Simulation summary

amorphous In-Zn-O with In:Zn = 5:1, In atom (bonded to 4 O and 1 H; to 4 O without the defect; 1.94 Å from the defect) at interstitial H (charge -1; as H on metal; nearest metals In at 1.8 Å, In at 1.9 Å, In at 2.1 Å, Zn at 3.1 Å and In at 3.4 Å) | r2SCAN meta-GGA (remark: such values missed their lab check, which had only other elements; a learned potential made the glass; the structure isn't a minimum in HSE06; usually not the lowest form at this charge) | ¹¹⁵In nuclear quadrupole coupling constant (C_Q): -188 MHz | η_Q: 0.72